* glassy InGaZnO4, O atom (bonded to 1 In, 1 Ga and 2 Zn; 2.86 Å from the defect) at an O vacancy (charge 0; the missing O was bonded to 1 In and 2 Ga; nearest metals Ga at 1.9 Å, In at 2.2 Å, Ga at 3.0 Å, In at 3.0 Å and Zn at 3.5 Å): r2SCAN meta-GGA (remark: not checked against measurements; a learned potential made the glass; includes a lasting rearrangement of the glass; with the core hole its sign may differ) initial-state contribution to the O 1s binding energy shift from the average over O atoms in the defect-free film 0.56 eV, defect-induced initial-state shift in the O 1s binding energy of the same atom 0.08 eV